| Formula | Space group | Case | Functional | Result | experiment |
|---|---|---|---|---|---|
| ordered Cs0.5Li0.5BeI1.5Br1.5 | P1 | - | r2SCAN+rVV10 | energy above the lowest-energy combination of other phases 12 meV per atom | - |
| CuMgSi | P6_3/mmc | - | r²SCAN | shear modulus μ 44 GPa; E 113 GPa | - |
| Li2O2 | P-62m | - | r²SCAN | formation energy -1.51 eV per atom | Li2O2 (P63/mmc): formation enthalpy = -640 kJ/mol |
| Be2ZnTe3 | Cc | (33-1)-oriented surface | r²SCAN | specific surface energy 0.39 J m-2 | - |